| Formula | Symmetry | Functional | Mean bond length at the Sn site for 7-fold coordination [Å] |
|---|---|---|---|
| HfSnSe4 | Pc | PBE | 2.996 |